r2SCAN run on ThRh₂Si₂ [I4/mmm] finished: lattice parameter along the a axis = 4.106 Å, cell parameter along the c axis = 10.11 Å, calculated density = 9.623 g/cm³, ⟨dNN⟩ = 2.572 Å, smallest interatomic separation = 2.426 Å
LDA run on ZrPt₂Se₃Te₃ [Cm], sheet, layer count 1 (remark: doubtful) finished: CBM depth below vacuum = 4.54 eV
PBEsol run on CoPt₂Ni [Pmmm], (110) slab, t_film = 4.3 Å finished: surface formation energy = 2.09 J/m2
PBEsol run on Mg2ZnO3 [Immm], (001) surface, 9.1 Å film finished: CBM depth below vacuum = 3.13 eV
revPBE+D3(BJ) run on InGaAlN₃ [P2₁], (100) slab, t_film = 9.8 Å finished: CBM depth below vacuum = 3.66 eV
HSE06 run on B₂CS [R3m], neutral sulfur vacancy defect (Vac(S)), supercell size: 28 atoms finished: computed maximum gap around the Fermi energy = 2.478 eV, computed energy gap between occupied and unoccupied states = 2.478 eV
r2SCANh run on cubic indium phosphide [F4̄3m] finished: computed band gap = 1.35 eV; vs expt.: band gap = 1.35 eV (300 K)
PBEsol run on ordered Al₀.₅In₀.₅Sb₀.₇₅As₀.₂₅ [Cmm2] finished: mean interatomic distance between aluminum and its 4 nearest neighbouring atoms = 2.635 Å
LDA run on Ni₄InSb [P6̄m2], (112̄0) slab, t_film = 8.4 Å finished: computed band gap = 0.00 eV
PBE run on RuNi [P4/mmm], (101) slab, t_film = 4.2 Å finished: density of states within about 0.2 eV of the Fermi energy = 1.425 states/eV per atom
PBE+D3(BJ) run on In₂SbI [P6₃mc], sheet, 2L finished: energy of cleavage = 0.25 J/m2
HSE06 run on chalcopyrite cadmium tin arsenide [I4̄2d], (110) slab, t_film = 8.6 Å finished: computed band gap = 1.19 eV; vs expt.: bulk CdSnAs2 (chalcopyrite, I-42d): band gap = 0.26 eV